DFT results

| Crystal | System | Theory | Remark | Result |
|---|---|---|---|---|
| silicon–carbon bond scission by the HF$_{2}$⁻ ion in water for SiC or SiCO modeled as the cluster Si(OH)$_{3}$-C(SiH$_{3}$)$_{3}$ | explicit solvation by 3 further H2O, 1 mol dm⁻³ etchant, by an associative mechanism | LC-ωPBE-D3(BJ)/SMD//B3LYP-D4 | this method missed its lab check | Gibbs free energy barrier at 25 °C (largest rise from the reactants or any preceding minimum) 102.0 kJ mol⁻¹; per-bond log10 TST rate (rate in s⁻¹) for 1 M etchant at T = 25 °C -5.1 |
| Al(CH$_{2}$CHCH$_{2}$)(C$_{2}$H$_{5}$)$_{2}$* fragmentation step giving Al(CH$_{2}$CHCH$_{2}$)(C$_{2}$H$_{5}$)* + C$_{2}$H$_{5}$* on a RhAl(110) slab with an Al/Rh mixed termination | - | optB88-vdW//rev-vdW-DF2 | the same calculation in rev-vdW-DF2 missed its lab check | energy barrier for the surface reaction from the adsorbed initial state 0.11 eV; E$_{a}$,app (from the gas-phase reactant) -2.14 eV |
| a free-standing (001) film of 4 cation layers cut from monoclinic (P21/c) HfO2 | in-plane lattice relaxed, with areas as cut, bare | r2SCAN on r2SCAN+rVV10 geometries | not checked against measurements; the film left that phase as it relaxed, and what it became depends on the search | surface excess energy per unit area relative to the parent crystal, averaged over both sides 1.165 J m-2; ΔE vs. bulk monoclinic (P21/c) 479.3 meV per cation; vacuum-level difference ΔE$_{vac}$ between the two sides (absolute value) 0.00 eV |
| a-InGaZnO$_{4}$ | O atom (neighbours Ga at 1.91 Å (which has 4 O), Zn at 2.09 Å (5 O), Zn at 2.12 Å (4 O), In at 2.17 Å (5 O); 2.63 Å from the defect) at an O vacancy holding one H (charge +1; as H on metal; the missing O was bonded to 2 In and 2 Zn; nearest metals In at 2.0 Å, Zn at 2.2 Å, Zn at 2.2 Å, In at 2.6 Å and Zn at 3.2 Å) | r2SCAN | not checked against measurements; a learned potential made the glass; without the cell's charged background, about 0.2 eV higher per unit of positive charge; with the core hole its sign may differ | O 1s binding energy shift without final-state effects, relative to the O average in the defect-free film 0.66 eV; initial-state O 1s core-level shift (CLS) from the same atom's binding energy in the pristine structure 0.39 eV |
| the gas-phase abstraction InF3 + SiCl3 → InF2 + SiCl3F | - | ωB97X-D3(BJ) | - | net atomic charge of In in the first product by Hirshfeld partitioning 0.71 e; r(Si–F) for the bond formed in the second product 1.58 angstrom; Si–F Mayer bond order in the second product (new bond) 1.18; Hirshfeld partial charge q(Si) in the second product 0.42 e |
| the gas-phase reaction Zr(N(CH3)2)4 + SiH(NH2)3 → ZrH(N(CH3)2)3 + Si(NH2)3(N(CH3)2) | second reactant: a molecular model of a hydride on nitride; surface modeled: silicon nitride | PW6B95-D3(BJ)//ωB97X-D3(BJ) | not checked against measurements; the saddle lies below the separated products; another of the model's groups binds in the highest saddle, which may lie too low | ΔH‡ (298 K, singlet path, vs. separated reactants) -50.7 kJ mol⁻¹ |
| amorphous GaZnO_x (Ga/Zn = 1/2) | O atom (bonded to 1 Ga and 2 Zn; 3.37 Å from the defect) at interstitial H (charge -1; as a hydroxyl; nearest metals Ga at 2.4 Å, Zn at 2.5 Å, Zn at 2.5 Å, Zn at 2.6 Å and Zn at 3.0 Å) | r2SCAN | such values missed their lab check; a learned potential made the glass; it may ionize in a larger cell; metals trap two of the electrons, and in HSE06 such forms are almost never as stable as charge +1 | ¹⁷O quadrupolar coupling constant C_Q 4.72 MHz; asymmetry parameter η of the electric field gradient tensor 0.16 |
| gaseous SbO2Br | name: bromodioxoantimony | binary-encounter-Bethe (BEB) theory on Hartree-Fock orbitals with an ωB97M-V threshold | not checked against measurements | maximum total electron-impact ionization cross section 9.55 Å²; position of the maximum in the electron ionisation cross-section 78 eV |